- surface step CCHCH2CCCH2CH2CO* + O* → CCHCHCCCH2CH2CO* + OH* on the (211) face of iridium: rev-vdW-DF2 (remark: this method missed its lab check) activation barrier from the separately adsorbed reactants 1.32 eV
- reaction Ru(C2H5)Cp(CO)2* + H* → Ru(C2H5)(CO)2* + CpH* on Ru(10-15): r²SCAN+rVV10//rev-vdW-DF2 (remark: the same calculation in rev-vdW-DF2 missed its lab check; only an estimate, as no saddle converged) activation barrier from the separately adsorbed reactants 1.82 eV
- surface step CH2CHC(C)O* + O* → CHCHC(C)O* + OH* on the (321) face of molybdenum: rev-vdW-DF2 (remark: this method missed its lab check) activation barrier from the separately adsorbed reactants 1.18 eV
- the reaction cyclo[C(O)CCHCH2CCHCHCH2]* + O* → cyclo[C(O)CCHCHCCHCHCH2]* + OH* on Rh(211): optB88-vdW//rev-vdW-DF2 (remark: the same calculation in rev-vdW-DF2 missed its lab check) activation barrier from the separately adsorbed reactants 1.23 eV